According to PBEsol, a cluster of 5 Ru atoms on the clean Ti termination of TiN(111) (unreacted with the surface) (remark: the same calculation in r2SCAN+rVV10 missed its lab check; includes a change of the slab's own moment; a much lower form may have been missed; a larger cell may hold a lower, longer shape; the slab's magnetism may be an artefact; the heaped form may be barely stable, or a saddle) has an energy of the heaped or upright form less the flat-lying form of 5.37 eV.